First-principles data

formula & system & theory & remark & Bader charge on Cu in the ground state [e] & Bader charge of Cu with the core hole (hole charge included) [e] \\
\hline
clean Cu(111) & surface Cu atom (bonded to 9 Cu, and to 2 C and Co of the adsorbate; 0.2 Å above the adsorbate-free surface's top heavy atom) beside intact adsorbed dicobalt hexacarbonyl tert-butylacetylene, surface coverage 0.67 nm⁻² & r2SCAN on r2SCAN+rVV10 geometries & partly dissociated, with a bond stretched by over 18% & 0.16 & 0.65 \\